DFT results

* TiGaF₅ (C2/c), La replacing Ti, 1/4 substitution: PBEsol largest spin moment on one atom 0.350 μB
* Ta₃Mo₈ (C2/m): optPBE-vdW density of states within about 0.4 eV of the Fermi level 0.512 states/eV per atom
* Pd₂B (Pnnm), Ga replacing B, 1/8 substitution: WC density of states within about 0.4 eV of the Fermi level 0.273 states/eV per atom
* PdGa (P2₁3), Al replacing Ga, 1/16 substitution: HSE06 density of states within about 0.4 eV of the Fermi level 0.242 states/eV per atom
* BaIr (P6₃/mmc): r²SCAN+SOC density of states within about 0.2 eV of the Fermi level 0.439 states/eV per atom, mean Fermi velocity 6.378 10⁵ m/s
* Ti₂PtAl₃ (P6₃/mmc), (101̄0) slab, 13.4 Å slab: PBEsol density of states within about 0.2 eV of the Fermi level 0.990 states/eV per atom, spin polarisation near the Fermi level -6.58 %, largest spin moment on one atom 0.375 μB
* ordered Ta₀.₂₅Nb₀.₇₅Ru₃ (Im3̄m): PET-MAD-S 1.6 (machine-learned potential) bulk modulus 241 GPa
* BiGaO₂S (P4mm), As replacing S, 1/6 substitution: PBEsol calculated widest gap near the Fermi level 0.608 eV, calculated gap between filled and empty levels 0.000 eV
* Fr₂AgInCl₆ (Fm3̄m), neutral vacancy on the In sublattice, supercell of 40 atoms: r²SCAN+D4 (remark: doubtful: the moment doesn't fit the electron count, so bands are partly filled on this k-mesh) net spin moment of the cell 2 μB, largest spin moment on one atom 0.255 μB
* radium telluride (Fm3̄m): PBEsol volume 45.6 Å³/atom
* Zr2TiC2 (C2/m), neutral Zr vacancy (5-fold site), 30-atom cell, from the pure elements: r2SCAN defect formation energy 7.11 eV
* Ca₂Ni₂Zn (Immm), neutral Ca on the Zn site, relative to the pure elements, supercell of 40 atoms: rev-vdW-DF2 (remark: doubtful: it includes the strain energy of another functional's geometry) defect formation energy 1.40 eV
* Sc₂N (I4₁/amd), (001) slab, 11.8 Å slab: PET-OMAD-S (machine-learned potential) surface energy 1.19 J/m2
* Ti₈In (I4/mmm), (001) slab, 3.9 Å slab: vdW-DF-C09 (remark: doubtful: it includes the strain energy of another functional's geometry) surface energy 2.02 J/m2
* Ta₃Pt₄, thin (110)-oriented layer, ~7 Å thick, outermost Ta replaced by Ti: EV93 work function 4.08 eV
* Sr3Ti2O6 (I4/mmm): PBEsol density of states within about 0.4 eV of the Fermi level 0.372 states/eV per atom, shear modulus (Hill average) 68.02 GPa, Young's modulus (Hill average) 173.0 GPa, elastic constant C11 247.2 GPa, elastic constant C12 111.8 GPa, elastic constant C13 70.29 GPa
* Y₄Al₃Zn₃ (Amm2): PBEsol volume 21.2 Å³/atom
* SrAgCuSi₂ (I4̄m2), Cd replacing Ag, 1/5 substitution: PBEsol density of states within about 0.4 eV of the Fermi level 0.301 states/eV per atom
* Cs₂ThI₆ (Fm3̄m): PBEsol Poisson's ratio (Hill average) 0.287, longitudinal speed of sound in a polycrystal 1.843 km/s, transverse speed of sound in a polycrystal 1.007 km/s, elastic Debye temperature 92.84 K
* Au₃In (Pm3̄m), neutral interstitial N atom, in the gold-rich limit, using a cell of 32 atoms: HSE06 (remark: doubtful: it includes the strain energy of another functional's geometry) defect formation energy 3.46 eV
* Hg2ZnTe3 (P3m1), In substituting for Hg (site 1 of 2), 1 in 8: OFR2 (remark: doubtful: it includes the strain energy of another functional's geometry) substitution energy 0.06 eV
* ZrNbGa (I4/mmm), (100) surface, 7.6 Å film: SevenNet-0 (machine-learned potential) surface energy 1.85 J/m2
* paratellurite (tellurium dioxide), Ca replacing Te, 1/8 substitution: DD-r²SCANH calculated widest gap near the Fermi level 3.552 eV, calculated gap between filled and empty levels 3.552 eV; vs experimental value: undoped TeO2 (P41212): optical gap 3.5 eV
* Cd₂Hg₂STe₃ (P1), neutral vacancy on the Hg sublattice (next to 2 S and 2 Te), relative to the pure elements, supercell of 32 atoms: r2SCAN defect formation energy 1.95 eV
* CoPtF₆ (R3̄): r2SCAN largest spin moment on one atom 2.689 μB
* Sr2TiSnO6 (Fm-3m): SevenNet-l3i5 (machine-learned potential) energy of formation -2.67 eV/atom
* Sc₃Te₄ (C2/m), (001) slab, 18.8 Å slab: PBEsol density of states within about 0.2 eV of the Fermi level 0.547 states/eV per atom
* WPt₅Cu₄ (P4/mmm), (110) slab, 3.9 Å slab: HSE06 calculated band gap 0.00 eV
* Co2Ge, (100) film, about 7 Å thick, with Pt for the outermost Co: PBEsol work function 4.86 eV
* Hf₄FePt (P4/mcc), neutral interstitial O atom, relative to the pure elements, supercell of 24 atoms: r2SCAN (remark: doubtful) defect formation energy -4.57 eV
* Pt₇Ag₅ (P2/m), Pd replacing Ag (next to 5 Ag and 7 Pt), 1/10 substitution: HSE06 substitution energy -0.24 eV
* ordered Hg₀.₇₅Zn₀.₂₅Se (I4̄2m), (100) slab, 12.0 Å slab: r2SCAN electron affinity 5.40 eV